Computed values

formula, space group, case, functional, remark, result
reactant complex of the gas-phase abstraction Ni(Me-amd)2 + OH → Ni(CH3NC(CH3)NCH2)(Me-amd) + H2O, -, "doublet; Me-amd: N,N'-dimethylacetamidinate", PBE0-D3(BJ)//ωB97X-D3(BJ), not checked against measurements, enthalpy relative to the separated reactants at 298 K -156.4 kJ mol⁻¹
non-crystalline In–Ga–Zn oxide with [In]:[Ga]:[Zn] = 2:1:1, -, "O atom (bonded to 4 In; 3.13 Å from the defect) at an O vacancy (charge +2; the missing O was bonded to 1 In and 2 Ga; nearest metals Ga at 1.7 Å, Ga at 2.2 Å, In at 2.3 Å, Zn at 3.1 Å and In at 3.3 Å)", r2SCAN, such values missed their lab check; a learned potential made the glass; includes a lasting rearrangement of the glass, ¹⁷O quadrupole coupling constant (C_Q) -2.49 MHz; η (EFG) 0.40
ordered Hf0.5Zr0.5O2, Pc, "Y-on-Zr substitution (Y_Zr), spin state with total moment 1 μB for defect charge 0 and 0 μB for defect charge -1", DD-r2SCAN, the same atoms are lower as another defect; the host itself traps this carrier about as well, (0/-1) acceptor level above the valence band 0.98 eV; (0/-1) acceptor level below the conduction band 5.35 eV
the reaction Ru(dmbd)(CO)3* → Ru(CO)3* + dmbd* on Ru(10-15) precovered with 5.9 CO per nm², -, "1.69 nm² cell, dmbd: 2,3-dimethylbutadiene", rev-vdW-DF2, this method missed its lab check on clean surfaces' barriers; any barrier to entering the layer is left out; no saddle was found on the path, peak energy of the proposed reaction pathway with respect to the gaseous reactant -3.25 eV
0°-aligned CdCl2-on-GaSe heterobilayer in the AbbA CaB registry, -, "atomic planes listed from the bottom, A/B/C for anions, layers strained to share one in-plane unit cell", optB86b-vdW, not checked against measurements, E_VBM − E_vac (top side) -5.892 eV; conduction band edge E_c relative to the vacuum level on the upper side -4.250 eV
zircon-type ZrSiO4, -, "F-La pair (F_O–La_Zr), charge +1, spin 1/2, about C1 symmetry, nucleus: O with 1 Si at 1.60 Å, 1 Zr at 2.14 Å and 1 La at 2.45 Å, 2.43 Å from the atom with the most spin", HSE06, the defect's images may have set the spin's place, isotropic part of the ¹⁷O hyperfine tensor -4.89 MHz; electron–nuclear dipolar coupling constant T for ¹⁷O (A∥ = A_iso + 2T) -14.3 MHz; C_Q(¹⁷O) 3.42 MHz; quadrupole asymmetry parameter 0.64; spin density integrated over the atom's Voronoi cell 0.078 electrons; N_s↑ − N_s↓ in the atom's PAW sphere 0.001 electrons
hexagonal TaN, P-62m, "bound Ar–vacancy pair, with the vacancy on the N site,, Ar adjacent to 5 Ta and 4 N", r2SCAN, -, Bader charge on Ar -0.47 e; V_Bader(Ar) 13.2 Å^3
bare Mo(110) surface, -, "band of the antisymmetric C-H stretch of CH3 bonded to C (one mode per cell) at the reacting site before the step Et* + H* → C2H6 (earlier: C2H6 dissociates at a bond to H), 1.1 nm² surface cell", PBEsol, -, bond length averaged over the stretching bonds 1.101 Å
Si dangling orbital (•Si≡Ge2Si) in the near-interface region of HfO2/SiO2 on (001)-oriented Si0.75Ge0.25 strained to the Si lattice, -, "0.6 Å into the Si0.75Ge0.25 from interface 4, the lower (001) face of Si0.75Ge0.25 against SiO2, total charge +1, reaction: Si-H → H in one of that atom's back bonds", HSE06, "one path at one site in one model; a carrier stays in the bands, so the reacting atoms have another charge; this method missed its lab check", "E_a,fwd 1.56 eV; reverse barrier 0.24 eV; reaction energy, ΔE 1.32 eV"
non-crystalline In–Ga–Zn oxide with [In]:[Ga]:[Zn] = 1:4:1, -, "O atom (bonded to 3 Ga; 2.94 Å from the defect) at interstitial H (charge -1; as a hydroxyl; nearest metals Zn at 2.4 Å, Ga at 2.5 Å, In at 2.6 Å, Zn at 2.7 Å and Zn at 2.7 Å)", HSE06 on r2SCAN geometries, "such values missed their lab check; a learned potential made the glass; it may ionize in a larger cell; metals trap two of the electrons, and in HSE06 such forms are almost never as stable as charge +1", ¹⁷O quadrupole coupling constant (C_Q) 5.95 MHz
reaction AlCl3* → AlCl2* + Cl* on Al-terminated θ-CuAl2(001) precovered with 2.2 acac per nm², -, "1.83 nm² cell, acac: acetylacetonate", optB88-vdW//rev-vdW-DF2, "the same calculation in rev-vdW-DF2 missed its lab check on clean surfaces' barriers; the saddle has no imaginary mode on a rigid slab; the surface itself rearranges; counts from the reactant's rearranged layer; the top may be too high, as its layer is in a higher form than the reactant's", E_TS − E(gas-phase reactant) -1.53 eV
non-crystalline In–Ga–Zn oxide with [In]:[Ga]:[Zn] = 1:1:4, -, "random O atom, defectless", LAK with a full core hole on r2SCAN geometries, such values missed their lab check; a learned potential made the glass, "onset energy E_onset of the O K absorption edge at 0.25 Mb (average of 48 site values, 1 eV broadening, calibrated against the measured ZnO peak) 532.05 eV; minimum O K-edge absorption onset over 48 sites (cross-section threshold 0.25 Mb, 1 eV broadening, calibrated to the measured ZnO peak) 531.20 eV; maximum O K-edge absorption onset over 48 sites (cross-section threshold 0.25 Mb, 1 eV broadening, calibrated to the measured ZnO peak) 532.94 eV; SD (1σ) of the O K-edge XANES onset energy over 48 sites 0.41 eV; mean O K-edge onset energy of the 3 sites coordinated by 2 Ga and 1 Zn (at a cross section of 0.25 Mb, 1 eV broadening, aligned to the experimental ZnO peak) 532.70 eV; mean O K-edge onset energy of the 11 sites coordinated by 1 Ga and 2 Zn (at a cross section of 0.25 Mb, 1 eV broadening, aligned to the experimental ZnO peak) 532.11 eV"
"hydroxylated HfO2(-111) of the monoclinic phase, with 2.3 terminal and 2.3 bridging OH groups per nm²", -, "reaction O-H* + SiH2Me2 → O-SiHMe2* + H2 (first ligand exchange), cell area 1.31 nm²", transition-state theory on HSE06-D3(BJ)//r2SCAN+rVV10, r2SCAN+rVV10 missed its lab check on barriers; a higher saddle may lie on the way; other bonds change too, decadic logarithm of the unimolecular rate constant (s⁻¹) for reaction of the adsorbed complex at 300 °C 5.7; decadic logarithm of the unimolecular rate constant (s⁻¹) for reaction of the adsorbed complex at 400 °C 6.7
tetragonal ordered AlSb0.5As0.5, P-4m2, "Sc-on-Al substitution (Sc_Al), ordered phase of the alloy", r2SCAN+rVV10, -, "closest scandium–arsenic distance, charge state 0 2.63 Å; scandium displacement from the lattice site in the 0 charge state 0.17 Å"
monoclinic ZnGaInO4, P2/m, "N-W pair (N_O–W_In), Ga and Zn ordered in rows, charge +1, spin 1/2, on the In site with 6 O at a mean 2.19 Å and the O site with 1 Ga and 3 In at a mean 2.15 Å, about Cs symmetry, nucleus: W with 1 N at 1.80 Å and 5 O at 2.02 to 2.33 Å, part of the defect and with the most spin", PBEsol on HSE06 geometries, sensitive to the k-mesh, spin density integrated over the atom's Voronoi cell 0.618 electrons
α-cristobalite SiO2 (101) with a trimethylsiloxy grafting density of 2.4 nm⁻² and a surface OH density of 2.4 nm⁻², -, "Cl atom (bonded to Ta; Cl-Ta 2.26 Å) of intact adsorbed TaCl5, surface coverage 0.61 nm⁻²", HSE06 ΔSCF on r2SCAN+rVV10 geometries, not checked against measurements; one of several forms of this termination, "Cl 2p3/2 core-electron binding-energy shift relative to molecular TaCl5 in the gas phase, Cl bound to Ta, mean over 5 atoms -1.30 eV"
interstitial N at the coincidence interface of NiAl(110) with N-terminated wurtzite AlN(000-1), -, "solute coverage 1 atom per 0.93 nm², 8:11 coincidence cell, 12.4° rotation, AlN strained 3.7% and -2.7%", PBEsol, "not checked against measurements; an idealized interface, with no sites tried inside the AlN", "segregation energy of the most favorable segregation site, with respect to an interstitial site in bulk NiAl (negative for binding) -2.01 eV"
4H-SiC, -, "Ga-vacancy pair (Ga_Si–v_C), 4H host, defect charge +1, C site (C–Si 4 × 1.89 Å) and Si site (Si–C 4 × 1.89–1.90 Å)", r2SCAN, the vacancy's electrons may be shared out unevenly, mean QTAIM charge q(C) of 3 atoms 3.9 Å from the centre of the defect -2.75 e
aqueous-phase scission of the Si-C linkage by HF in the Si(OH)3-CH3 cluster representing a low-κ SiCOH dielectric, -, "without additional explicit water molecules, etchant 1 mol L⁻¹, associative route", LC-ωPBE-D3(BJ)/SMD//B3LYP-D4, this method missed its lab check; the change with temperature is unreliable, log10 of the reaction rate per bond in 1/s from the Eyring equation at 80 °C with 1 M etchant -11.8
cubic AlCo, Pm-3m, "free-standing [110] nanowire (d = 1.91 nm), periodic Al51Co51 cell of 102 atoms, current parallel to the wire, at 300 K", PBEsol, not checked against measurements; the k-mesh may miscount a channel, G_ball (ΔE_F = -0.2 eV) 13.5 G₀; G_ball (ΔE_F = -0.1 eV) 12.7 G₀; G_ball (ΔE_F = +0.1 eV) 13.1 G₀; G_ball (ΔE_F = +0.2 eV) 13.4 G₀
"a single Ti adatom on diamond(111), with one H on each top C atom", -, -, rev-vdW-DF2, the same calculation in r2SCAN+rVV10 missed its lab check on metal adatoms, E_b of the adatom relative to the free atom (negative = bound) -0.287 eV
hydroxylated α-Al2O3 (0001) facet with bridge-bonded OH at a surface concentration of 15.3/nm², -, "surface O atom (bonded to H and 2 Al, and to Al of the adsorbate; donating 2 H bonds to O; 0.2 Å above the adsorbate-free surface's top heavy atom) beside intact adsorbed Al(NMe2)3, surface coverage 0.73 nm⁻²", r2SCAN+rVV10, -, O–H bond length 0.99 Å; shortest O–Al bond 1.91 Å; longest O-Al bond distance 2.26 Å; interatomic distance of the O-Al bond (substrate to adsorbate) 1.89 Å; shortest donated H···O hydrogen-bond length 1.96 Å
non-crystalline In–Ga–Zn oxide with [In]:[Ga]:[Zn] = 10:1:1, -, "O atom (bonded to 3 In and 1 Zn at 2.02 to 2.33 Å), no defects, quench #5", r2SCAN with semicore states, such values missed their lab check; a learned potential made the glass, ¹⁷O quadrupole coupling constant (C_Q) 2.21 MHz
hexagonal La2O3, -, "Al-N pair (Al_La–N_O), charge +2, spin 1/2, on the O site with 4 La at a mean 2.39 Å, about C1 symmetry, nucleus: La with 6 O at 2.31 to 2.70 Å and 1 N at 2.65 Å, 2.65 Å from the atom with the most spin", HSE06, the isotropic part lacks core polarization, isotropic part of the ¹³⁹La hyperfine tensor -6.00 MHz; ¹³⁹La dipolar hyperfine term A_dip (A∥ = A_iso + 2A_dip) 3.60 MHz